Simulation summary

- InGaS2 in R3m, sheet, 2 layers: DFT (LDA) (remark: doubtful) electron affinity 5.0 eV
- Pb3S2Se in I4/mmm, (110) surface, 9.0 Å film: DFT (PBEsol) electron affinity 3.6 eV
- (0 0 1) orthorhombic calcium tin oxide surface, 8.4 Å thick film: DFT (PBE) electron affinity 4.7 eV
- Pb3Sn2S4Se in R3m, (11-20) surface, 8.5 Å film: DFT (r2SCAN) electron affinity 3.3 eV